DFT results

Y3ScO6 [R-3]
functional: an optimally tuned hybrid with spin-orbit coupling
calculated bandgap energy: 7.06 eV

olivine Li₂ZnBr₄
functional: r2SCAN+rVV10
calculated smallest direct gap: 4.47 eV

cubic BaO [F4̄3m]
functional: HSE06
calculated smallest direct gap: 4.86 eV
bandgap calculated with spin–orbit coupling (SOC): 3.51 eV
experiment: BaO (NaCl type, Fm-3m): smallest direct gap = 3.98 eV (single crystal, 2 K, direct gap at X point); BaO (rocksalt, Fm-3m): band gap = 4.0 eV

orthorhombic Ba₅Si₂N₆ [P2₁2₁2₁]
functional: r2SCAN
high-frequency dielectric constant ε_∞ (r2SCAN): 5.96

LaPt3Ga2 [P6/mmm], neutral Ga vacancy, Ga-rich
functional: r2SCAN
energy of formation: 1.32 eV

rhombohedral Pt₇RuN₁₆ [R3̄]
functional: r2SCAN
highest magnetic moment on any atom: 0.68 μ_B
magnetization: 0.00 T
absolute spin polarisation at the Fermi level: 0.00 %
energetic preference for ferromagnetism over the lowest-lying alternative ordering: -4 meV per magnetic atom

orthorhombic NaCu₃O₂ [Ibam]
functional: r2SCAN+U
mass density: 5.33 g/cm3
signed distance to the hull of all other phases (positive above): 29 meV/atom

chalcopyrite ZnSiP₂
functional: r2SCAN+rVV10
mass density: 3.44 g/cm3
signed distance to the hull of all other phases (positive above): -161 meV/atom
energy of cohesion: 3.79 eV atom⁻¹
experiment: density = 3.39 g/cm³ (X-ray)

orthorhombic MgSiN₂ [Pna2₁], (100) facet
functional: r2SCAN
surface energy: 2.10 J/m2

cubic Mn₃Al [Fm3̄m]
functional: r2SCAN
rigidity modulus: 43 GPa
modulus of elasticity: 112 GPa

trigonal Mg₂Al₂Se₅ [P3̄m1]
functional: r2SCAN+rVV10
bulk modulus K: 40 GPa

monoclinic Ge₂IrSi₂₁O₄₈ [C2], (201) facet
functional: r2SCAN
remark: may be polar
surface energy: 1.26 J/m2